Crystal & Space group & Method & ΔE$_{coh}$ (AFQMC − DFT) [eV per atom] \\
\hline
α-LiGaO$_2$ & - & AFQMC on cohesion (against r²SCAN) & 0.07 \\
BeCN$_2$ & P2$_1$/c, no. 14 & AFQMC on cohesion (against r²SCAN) & -0.08 \\
Ba$_2$BeP$_2$ & Ibam, no. 72 & AFQMC on cohesion (against r²SCAN+rVV10) & -0.27 \\
LiBeAs & P4/nmm & AFQMC on cohesion (against r²SCAN) & -0.05 \\
InBr & Cmcm, no. 63 & AFQMC on cohesion (against r²SCAN) & 0.20 \\
NaSbBr6 & R-3 & AFQMC on cohesion (against r²SCAN+rVV10) & -0.05 \\
α-AgGaO$_2$ & R$\bar{3}$m, no. 166 & AFQMC on cohesion (against r²SCAN) & -0.02 \\
delafossite AgInO$_2$ & R$\bar{3}$m, no. 166 & AFQMC on cohesion (against r²SCAN) & 0.01 \\